Simulation summary

We ran r²SCAN on the (101) surface of BiGaPd2Zr2 (I-42d) (terminated by ZrBi over Pd and ZrGa, from the bulk band edges) and found that its CBM depth below vacuum is 3.6 eV.

We ran HSE on the (001) surface of Mo4ThK4O16 (I41/a) (terminated by 2 O over 2 O and 4 O, from the bulk band edges) and found that its CBM depth below vacuum is 2.9 eV.

We ran HSE on the (101) surface of CdCuAgSiSe4 (I-4) (terminated by a half layer of Cd over Se, from the bulk band edges) and found that its CBM depth below vacuum is 4.3 eV.

We ran r2SCAN+U on the (112) surface of La5MnOs3O16 (P-1) (ending in half a plane of O over O, from the bulk band edges) and found that its CBM depth below vacuum is 4.1 eV.

When the (001) surface of In2Cu2SeS3 (C2) (terminated by Cu over S, from the bulk band edges) is calculated with r²SCAN, the CBM depth below vacuum is 4.9 eV.

We ran r2SCAN+rVV10 on the (010) surface of VAgP2S6 (P2/c) (terminated by Ag over 2 S, from the bulk band edges) and found that its CBM depth below vacuum is 5.2 eV.

When the (110) surface of ordered Hg0.25Zn0.75Te (Pmn21) (terminated by ZnTe over Te, from the bulk band edges) is calculated with r2SCAN+rVV10, the CBM depth below vacuum is 4.0 eV.

When the (110) surface of GeSiS3 (P21/c) (terminated by Ge over 2 S, from the bulk band edges) is calculated with HSE, the CBM depth below vacuum is 3.1 eV.

We ran HSE on the (11-22) surface of SnSrTeO6 (P312) (terminated by O over O, from the bulk band edges) and found that its CBM depth below vacuum is 3.9 eV.

When the (012) surface of ordered GeSe0.5S0.5 (Pmc21) (terminated by Se over S and Ge, from the bulk band edges) is calculated with r2SCAN+rVV10, the CBM depth below vacuum is 4.0 eV.

When the (001) surface of Sr2ZnTeO6 (C2/m) (ending in half a plane of Zn over O, from the bulk band edges) is calculated with r²SCAN, the CBM depth below vacuum is 2.9 eV.

When the (110) surface of Ta2MnZn2O8 (C2/c) (terminated by Zn (out of ZnO) over O, O (out of ZnO) and Mn, from the bulk band edges) is calculated with HSE, the CBM depth below vacuum is 2.0 eV.

We ran r2SCAN+rVV10 on the (102) surface of YAsTe (Pnma) (terminated by a half layer of As over As, from the bulk band edges) and found that its CBM depth below vacuum is 4.7 eV.

We ran HSE on the (1-10) surface of C7H5LaO7S (P-1) (terminated by 2 H (out of 3 H) over H (out of 3 H) and CHO2, from the bulk band edges) and found that its CBM depth below vacuum is 2.3 eV.

When the (31-1) surface of Ba2Cu(BO3)2 (C2/m) (ending in O over B, from the bulk band edges) is calculated with r²SCAN, the CBM depth below vacuum is 3.4 eV.

We ran r²SCAN on the (13-3) surface of MgZn2O3 (Cc) (ending in MgZn2O3 over MgZn2O3, from the bulk band edges) and found that its CBM depth below vacuum is 3.9 eV.

When the (001) surface of Sn2PtRuNb2 (I-42d) (terminated by RuPt over Nb2Sn2, from the bulk band edges) is calculated with HSE, the CBM depth below vacuum is 3.6 eV.

We ran HSE on the (10-10) surface of Sn3Ca9O2 (P-3m1) (terminated by 2 Ca over CaSnO, 2 Ca and CaSnO, from the bulk band edges) and found that its CBM depth below vacuum is 3.0 eV.

We ran r2SCAN+rVV10 on the (100) surface of C14H14MnN10 (P21/c) (terminated by N over N, N (out of HN) and Mn, from the bulk band edges) and found that its CBM depth below vacuum is 5.3 eV.

We ran HSE on the (110) surface of InLa3Te6 (Cmc21) (terminated by Te over LaTe, from the bulk band edges) and found that its CBM depth below vacuum is 3.8 eV.

When the (10-11) surface of CaP (P-62m) (terminated by a half layer of Ca over CaP, from the bulk band edges) is calculated with r²SCAN, the CBM depth below vacuum is 2.1 eV.

We ran r²SCAN on the (001) surface of Ag2TeO4 (C2/c) (terminated by a half layer of Ag over O, from the bulk band edges) and found that its CBM depth below vacuum is 5.6 eV.

We ran r2SCAN+rVV10 on the (010) surface of AlInBa2Se5 (Cmc21) (terminated by Se over Se and Al, from the bulk band edges) and found that its CBM depth below vacuum is 4.4 eV.

When the (10-10) surface of ordered Mg0.2Hg0.8S (P3m1) (terminated by Mg2Hg3S5 over Hg5S5, from the bulk band edges) is calculated with r2SCAN+rVV10, the CBM depth below vacuum is 5.6 eV.

When the (210) surface of antiperovskite SnCa3O (Pm-3m) (terminated by CaSn over Ca2O, from the bulk band edges) is calculated with r²SCAN, the CBM depth below vacuum is 3.0 eV.

We ran HSE on the (110) surface of Mg2VO4 (I41/amd) (ending in half a plane of Mg2O4 over V, from the bulk band edges) and found that its CBM depth below vacuum is 3.5 eV.

When the (0001) surface of LaF3 (P63/mmc) (ending in F over LaF, from the bulk band edges) is calculated with HSE, the CBM depth below vacuum is 0.5 eV.

We ran HSE on the (21-30) surface of BaSn3O4 (P-62c) (ending in Sn (out of Sn2O2) over Sn, 2 O, Sn (out of BaSnO), 2 O, 2 Sn (out of Sn2O2), Sn and BaO, from the bulk band edges) and found that its CBM depth below vacuum is 2.7 eV.

When the (100) surface of HfPtBa2O6 (Fm-3m) (terminated by PtHfO4 over Ba2O2, from the bulk band edges) is calculated with r²SCAN, the CBM depth below vacuum is 3.6 eV.

When the (100) surface of WBa4N4Cl2 (P21/m) (terminated by a half layer of Ba over N, from the bulk band edges) is calculated with HSE, the CBM depth below vacuum is 0.0 eV.

When the (001) surface of PdBaF4 (I4/mcm) (terminated by a half layer of Pd over 2 F, from the bulk band edges) is calculated with r²SCAN, the CBM depth below vacuum is 5.3 eV.

When the (210) surface of ordered Mg0.25Cd0.75O (P-43m) (terminated by a half layer of MgCd over O, from the bulk band edges) is calculated with HSE, the CBM depth below vacuum is 4.4 eV.